Calculated properties

compound; case; theory; remark; A_iso(¹⁷O) [MHz]; principal value of A(¹⁷O) with the smallest magnitude [MHz]; oxygen-17 principal hyperfine parameter A of intermediate magnitude [MHz]; ¹⁷O hyperfine tensor eigenvalue of greatest magnitude [MHz]
amorphous InGaZnO4; "O atom (neighbours Ga at 1.88 Å (which has 3 O), Zn at 1.97 Å (4 O), Zn at 2.03 Å (5 O), In at 2.20 Å (5 O); 3.29 Å from the defect) at an O vacancy holding one H (charge 0; as H on metal; the missing O was bonded to 1 In, 1 Ga and 2 Zn; nearest metals Zn at 2.0 Å, Zn at 2.0 Å, Ga at 2.5 Å, In at 2.6 Å and Ga at 3.3 Å)"; LAK on r2SCAN geometries; "not checked against measurements; a learned potential made the glass; this form is never the stable one in HSE06"; -58.2; -48.2; -48.6; -77.9